Crystal & System & Functional & Remark & Energy difference from the polar Pca2_1 film, E − E_film(Pca2_1) [meV per formula unit] \\
\hline
antipolar orthorhombic (Pbca) Hf0.5Zr0.5O2 with Sc on 6.25% of the cation sites and compensating vacancies on 1.56% of the O sites & clamped to the polar phase's (111) plane at -2% biaxial strain, in its own lowest orientation, one quasi-random Hf15Zr15Sc2O63 cell & GGA-PBEsol & not checked against measurements & -15.0 \\
HfO₂ in the tetragonal P42/nmc structure with Ca replacing 3.12% of the cations, charge-balanced by vacancies on 1.56% of the O sites & clamped to the polar phase's (001) plane at -3% biaxial strain, in its own lowest orientation, one quasi-random Hf31CaO63 cell & GGA-PBEsol & the same calculation in r2SCAN+rVV10 missed its lab check & 26.5 \\
polar orthorhombic (Pca21) Hf₀.₅Zr₀.₅O₂ with Si on 6.25% of the cation sites & clamped to the polar phase's (111) plane at -2% biaxial strain, in its own lowest orientation, one quasi-random Hf15Zr15Si2O64 cell & DFT-LDA & not checked against measurements & 0.0 \\
monoclinic (P21/c) HfO2 with Mg on 3.12% of the cation sites and compensating vacancies on 1.56% of the O sites & clamped to the polar phase's (001) plane at -1% biaxial strain, in its own lowest orientation, one quasi-random Hf31MgO63 cell & GGA-PBEsol & not checked against measurements & -49.8 \\
polar o-Hf₀.₅Zr₀.₅O₂ with 6.25% of the cations replaced by Al and 1.56% of the O sites left vacant as compensation & clamped to the polar phase's (001) plane at +2% biaxial strain, in its own lowest orientation, one quasi-random Hf15Zr15Al2O63 cell & r2SCAN+rVV10 & not checked against measurements & -12.9 \\
Ca-doped m-ZrO₂ (P21/c), 3.12 cat% Ca, with 1.56% compensating O vacancies & clamped to the polar phase's (111) plane at +1% biaxial strain, in its own lowest orientation, one quasi-random Zr31CaO63 cell & GGA-PBEsol & not checked against measurements & 18.4 \\
orthorhombic antipolar ZrO₂ (space group No. 61, Pbca) containing germanium on 6.25% of its cation sites & clamped to the polar phase's (111) plane at 0% biaxial strain, in its own lowest orientation, one quasi-random Zr30Ge2O64 cell & GGA-PBEsol & not checked against measurements & 17.0 \\
antipolar orthorhombic Pbca HfO₂ & clamped to the polar phase's (001) plane at +1% biaxial strain, in its own lowest orientation & GGA-PBEsol & not checked against measurements & -19.3 \\
orthorhombic antipolar HfO₂ (space group No. 61, Pbca) containing cerium on 6.25% of its cation sites & clamped to the polar phase's (001) plane at 0% biaxial strain, in its own lowest orientation, one quasi-random Hf30Ce2O64 cell & HSE06 on r2SCAN+rVV10 geometries & not checked against measurements & -6.5 \\
Hf₀.₅Zr₀.₅O₂ in space group Pca2₁ (No. 29) & clamped to the polar phase's (111) plane at +1% biaxial strain, in its own lowest orientation, one quasi-random Hf16Zr16O64 cell & r²SCAN & not checked against measurements & 0.0 \\
antipolar orthorhombic (Pbca) ZrO2 with Sc on 6.25% of the cation sites and compensating vacancies on 1.56% of the O sites & clamped to the polar phase's (001) plane at -1% biaxial strain, in its own lowest orientation, one quasi-random Zr30Sc2O63 cell & GGA-PBEsol & not checked against measurements & -12.4 \\
tetragonal-phase ZrO₂ with space group P42/nmc & clamped to the polar phase's (111) plane at -2% biaxial strain, in its own lowest orientation & GGA-PBEsol & the same calculation in r2SCAN+rVV10 missed its lab check & 7.7 \\
polar orthorhombic (Pca21) Hf0.5Zr0.5O2 with La on 6.25% of the cation sites and compensating vacancies on 1.56% of the O sites & clamped to the polar phase's (001) plane at +1% biaxial strain, in its own lowest orientation, one quasi-random Hf15Zr15La2O63 cell & r²SCAN & not checked against measurements & -5.2 \\
antipolar orthorhombic (Pbca) Hf₀.₅Zr₀.₅O₂ doped with 6.25 cat.% Y, charge-compensated by oxygen vacancies on 1.56% of the O sites & clamped to the polar phase's (001) plane at 0% biaxial strain, in its own lowest orientation, one quasi-random Hf15Zr15Y2O63 cell & r²SCAN & not checked against measurements & -7.4 \\
antipolar orthorhombic (Pbca) ZrO₂ doped with 3.12 cat.% Mg, charge-compensated by oxygen vacancies on 1.56% of the O sites & clamped to the polar phase's (111) plane at -3% biaxial strain, in its own lowest orientation, one quasi-random Zr31MgO63 cell & HSE06 on r2SCAN+rVV10 geometries & not checked against measurements & -15.1 \\
antipolar orthorhombic (Pbca) ZrO2 with Ba on 3.12% of the cation sites and compensating vacancies on 1.56% of the O sites & clamped to the polar phase's (111) plane at -3% biaxial strain, in its own lowest orientation, one quasi-random Zr31BaO63 cell & DFT-LDA & not checked against measurements & -32.0 \\
antipolar orthorhombic (Pbca) Hf0.5Zr0.5O2 with Ce on 6.25% of the cation sites & clamped to the polar phase's (111) plane at -3% biaxial strain, in its own lowest orientation, one quasi-random Hf15Zr15Ce2O64 cell & r²SCAN & not checked against measurements & -10.9 \\
monoclinic ZrO₂ (P21/c) alloyed with Si at 6.25% of the metal sites & clamped to the polar phase's (001) plane at -3% biaxial strain, in its own lowest orientation, one quasi-random Zr30Si2O64 cell & GGA-PBEsol & not checked against measurements & -46.5 \\
ZrO₂ in the tetragonal P42/nmc structure with Al replacing 6.25% of the cations, charge-balanced by vacancies on 1.56% of the O sites & clamped to the polar phase's (111) plane at +2% biaxial strain, in its own lowest orientation, one quasi-random Zr30Al2O63 cell & r²SCAN & the same calculation in r2SCAN+rVV10 missed its lab check; the polar phase is strongly distorted; the tetragonal cell is distorted, and is tetragonal only on average & 0.7 \\
monoclinic P21/c ZrO₂ co-doped with Y (6.25%) and Ta (6.25%) on the cation sublattice & clamped to the polar phase's (001) plane at -2% biaxial strain, in its own lowest orientation, one quasi-random Zr28Y2Ta2O64 cell & GGA-PBEsol & not checked against measurements & -36.2 \\
antipolar orthorhombic (Pbca) ZrO₂ doped with 6.25 cat.% Gd, charge-compensated by oxygen vacancies on 1.56% of the O sites & clamped to the polar phase's (001) plane at +1% biaxial strain, in its own lowest orientation, one quasi-random Zr30Gd2O63 cell & GGA-PBEsol & not checked against measurements & -9.2 \\
polar o-HfO₂ with 6.25% of the cations replaced by Al and 1.56% of the O sites left vacant as compensation & clamped to the polar phase's (111) plane at +2% biaxial strain, in its own lowest orientation, one quasi-random Hf30Al2O63 cell & HSE06 on r2SCAN+rVV10 geometries & not checked against measurements & 0.0 \\
orthorhombic antipolar Hf₀.₅Zr₀.₅O₂ (space group No. 61, Pbca) containing titanium on 6.25% of its cation sites & clamped to the polar phase's (111) plane at -3% biaxial strain, in its own lowest orientation, one quasi-random Hf15Zr15Ti2O64 cell & GGA-PBEsol & not checked against measurements & -24.1 \\
tetragonal ZrO₂:Ti (P42/nmc, Ti at 6.25% of cations) & clamped to the polar phase's (111) plane at -3% biaxial strain, in its own lowest orientation, one quasi-random Zr30Ti2O64 cell & GGA-PBEsol & the same calculation in r2SCAN+rVV10 missed its lab check; the tetragonal cell is distorted, and is tetragonal only on average & -43.7 \\